Compound & Symmetry & System & Method & Remark & Result \\
\hline
karelianite (V$_2$O$_3$) & - & (11$\bar{2}$0)-oriented surface, 7.2 Å film & HSE06 hybrid DFT & - & maximum atom-resolved spin moment 1.734 μB \\
Pb3Sn2S3Se2 & I4mm & (110) surface, 11.8 Å film & DFT (PBEsol) & - & ionization potential 4.2 eV \\
C15 Cr$_2$Nb & Fd$\bar{3}$m, no. 227 & In$_{Cr}$, 1 in 16 & r2SCAN meta-GGA & - & unit cell dimension a 6.976 Å; mean dopant–neighbour distance over the 6 closest atoms 2.625 Å; per-atom volume change ΔV/V$_0$ 2.707 % \\
Zn$_3$Ni$_7$(110) & C2/m, no. 12 & 10.3 Å film & r2SCAN meta-GGA & doubtful & surface energy σ 2.2 J m⁻² \\